Calculated properties

formula & method & remark & result \\
\hline
AgGaS$_2$(101) [I$\bar{4}$2d] with a TaB$_2$(10$\bar{1}$1) [P6/mmm] overlayer & r2SCAN+rVV10 & this method failed a lab check: work of separation & ideal work of separation 1.34 J m⁻² \\
C2/c BiO2(100) on C2/c Y2MoO6(100) & r2SCAN+rVV10 with HSE06 band edges & - & valence band lineup (film measured from the substrate) -0.45 eV; conduction band lineup (film measured from the substrate) -1.47 eV \\
amorphous Si$_{0.6}$Al$_{0.4}$O$_{1.8}$/monolayer WSe$_2$ insulator-semiconductor interface & r2SCAN meta-GGA & a learned potential made the glass; this method failed its lab check & insulator mass density ρ 2.327 g/cm³; insulator ε$_∞$ 2.228 \\
BP(001)/NiAl interface & r2SCAN with HSE06 band edges & this method failed a lab check: a barrier's change between two contacts on one III–V crystal; this method failed a lab check: a barrier's change between two nitrides or other such compounds on Si or Ge & electron barrier height 1.31 eV; hole barrier height 0.64 eV \\